Crystal  Space group  System  measured  Functional  Remark  Result
tetragonal Ni4AgAl5 (110)  P4/mmm, #123  6.1 Å slab  -  r²SCAN+rVV10  -  work function 4.8 eV
CdZn4Se4Te  Imm2  (100) surface, 8.2 Å film  -  PBEsol  -  electron affinity 3.9 eV
rhombohedral Ba2AuP  R-3m, #166  -  -  HSE06  -  lattice constant a 4.702 Å; lattice constant c 23.57 Å; density 5.547 g/cm³; mean distance to the nearest neighbour 3.273 Å; shortest distance between two atoms 3.187 Å
triclinic W4Te3Se9  P1, #1  -  -  r2SCAN  doubtful: it includes the strain energy of another functional's geometry  energy of formation -0.2 eV per atom
La3Ni2N3P2  I4/mmm  -  -  vdW-DF2  -  density of states within about 0.4 eV of the Fermi level 0.324 states/eV per atom
tetragonal LiHg2TlS4  I-42m, #121  antimony-on-mercury substitution, 1/8 substitution  -  HSE06  -  calculated widest gap near the Fermi level 0.719 eV; calculated gap between filled and empty levels 0.000 eV
Y3Sc2AlN6  C2/m  (010) surface, 4.9 Å film  -  HISS  -  calculated band gap 0.9 eV
FeCo2Pt5Ni2  P4/mmm  -  -  BEEF-vdW  -  density of states within about 0.2 eV of the Fermi level 1.110 states/eV per atom; spin polarisation near the Fermi level -58.80 %; largest spin moment on one atom 2.884 μB
trigonal AlGeP (11-20)  P3m1, #156  9.8 Å slab  -  PBEsol+SOC  doubtful: it includes the strain energy of another functional's geometry  surface energy 1.0 J/m²
rhombohedral Ag2TcI6  R-3, #148  -  -  r²SCAN+SOC  -  density of states within about 0.4 eV of the Fermi level 0.813 states/eV per atom
θ-TaN  P-6m2  -  TaN (ε, P-62m): Young's modulus 575.65 GPa (293 K)  PET-MAD-S 1.6 (machine-learned potential)  -  shear modulus (Hill average) 220.8 GPa; Young's modulus (Hill average) 515.8 GPa; elastic constant C11 546.5 GPa; elastic constant C12 133.8 GPa; elastic constant C13 70.61 GPa; elastic constant C33 692.8 GPa
NbRh2Al3  -  thin (110)-oriented layer, film thickness ~8 Å, plane indexed on the ordered lattice  -  HSE06  -  work function 4.4 eV